DFT results

Within ωB97M-V//ωB97X-D3(BJ), the fragmentation of gas-phase MnH(CO)₅⁺ to CO⁺ and neutral MnH(CO)₄ (remark: not checked against measurements; far from the other functionals; the double hybrid and the other functionals disagree) is found to have a dissociation energy (T = 0 K) of 7.77 eV.
the gas-phase dissociation GaMe2(NEtMe)⁻ → GaMe(NEtMe) + CH3⁻ was studied in ωB97M-V//ωB97X-D3(BJ) (remark: not checked against measurements; the ion is at best metastable), where its dissociation energy (T = 0 K) equals 3.02 eV.
the gas-phase dissociation ScFCl2⁻ → ScFCl⁻ + Cl was studied in ωB97M-V//ωB97X-D3(BJ) (remark: not checked against measurements), where its dissociation energy (T = 0 K) equals 5.54 eV.
Within ωB97M-V//ωB97X-D3(BJ), the gas-phase reaction ZrF₃(OH)⁻ → ZrF₂(OH) + F⁻ (remark: not checked against measurements) is found to have a dissociation energy (T = 0 K) of 3.57 eV.
Within ωB97M-V//ωB97X-D3(BJ), the gas-phase dissociation GaMe2(acac)⁺ → GaMe2⁺ + acac (acac: acetylacetonato) (remark: not checked against measurements) is found to have a dissociation energy (T = 0 K) of 2.36 eV.
the gas-phase dissociation C2HF3⁻ → CF2=CH + F⁻ (parent molecule: trifluoroethylene) was studied in ωB97M-V//ωB97X-D3(BJ) (remark: not checked against measurements; the ion is at best metastable), where its dissociation energy (T = 0 K) equals 1.25 eV.
Within ωB97M-V//ωB97X-D3(BJ), the gas-phase reaction Mo(C₂H₄)(CO)⁻ → Mo(C₂H₄)⁻ + CO (remark: not checked against measurements; a ground state's spin is unsure; spin-contaminated) is found to have a dissociation energy (T = 0 K) of 1.24 eV.
the gas-phase reaction RuCl₂(OH)⁻ → RuCl₂⁻ + OH was studied in ωB97M-V//ωB97X-D3(BJ) (remark: not checked against measurements), where its dissociation energy (T = 0 K) equals 2.76 eV.
Within ωB97M-V//ωB97X-D3(BJ), the gas-phase dissociation Mg(NH2)(NEt2)⁻ → Mg(NEt2)⁻ + NH2 (remark: not checked against measurements) is found to have a dissociation energy (T = 0 K) of 2.64 eV.
the gas-phase dissociation SiFBr2⁺ → SiFBr⁺ + Br was studied in ωB97M-V//ωB97X-D3(BJ) (remark: not checked against measurements), where its dissociation energy (T = 0 K) equals 3.91 eV.
Within ωB97M-V//ωB97X-D3(BJ), the gas-phase dissociation TeH(iPr)⁻ (in loosely held pieces) → TeH⁻ + iPr (remark: not checked against measurements) is found to have a dissociation energy (T = 0 K) of 0.17 eV.
the gas-phase reaction CoBr(CO)₂⁻ → CoBr(CO)⁻ + CO was studied in ωB97M-V//ωB97X-D3(BJ) (remark: not checked against measurements; unsure, as CCSD(T) disagrees; spin-contaminated), where its dissociation energy (T = 0 K) equals 0.76 eV.
the gas-phase dissociation LaCl2(OiPr)⁺ → LaCl2 + OiPr⁺ (rearranged) was studied in ωB97M-V//ωB97X-D3(BJ) (remark: not checked against measurements), where its dissociation energy (T = 0 K) equals 1.58 eV.
the gas-phase dissociation InMe2(OCH2CF3)⁻ → InMe(OCH2CF3) + CH3⁻ was studied in ωB97M-V//ωB97X-D3(BJ) (remark: not checked against measurements), where its dissociation energy (T = 0 K) equals 3.44 eV.
Within ωB97M-V//ωB97X-D3(BJ), the gas-phase dissociation dmp⁻ → (CH3)2NCH2CHCH2 + H⁻ (parent molecule: 3-dimethylaminopropyl radical) (remark: not checked against measurements) is found to have a dissociation energy (T = 0 K) of 0.67 eV.
the gas-phase dissociation In(C5Me5)Me⁻ (rearranged) → InMe + C5Me5⁻ was studied in ωB97M-V//ωB97X-D3(BJ) (remark: not checked against measurements; a structure keeps a stray imaginary mode), where its dissociation energy (T = 0 K) equals 1.33 eV.